Computed values

Crystal	System	Theory	Remark	Result
N-decorated O vacancy near the interface of amorphous HfO2 on amorphous InGa3Zn2O8	at a depth of 2.0 Å in amorphous HfO2 from interface 1	HSE	one site in one model; includes a wider rearrangement of the stack; this method missed its lab check	+4/-1 CTL referenced to the VBM of amorphous InGa3Zn2O8 2.79 eV
an O vacancy near the interface of amorphous Al2O3 on amorphous InGa3Zn2O8	3.1 Å into the amorphous Al2O3 from interface 2, at a site bonded to 3 Al	HISS	one site in one model; one charge is only metastable; a lower structure may be missing; the same calculation in HSE06 missed its lab check	+2/+1 CTL referenced to the VBM of amorphous InGa3Zn2O8 5.33 eV; +2/0 CTL referenced to the VBM of amorphous InGa3Zn2O8 4.80 eV